1. zinc-blende InP [#216], Y_In center, charge 0, atom: In with 4 P at 2.55 to 2.56 Å, 4.2 Å from the defect: r2SCAN meta-GGA net Bader charge on In in the ground state 0.82 e, defect-induced change in the Bader charge on indium 0.00 e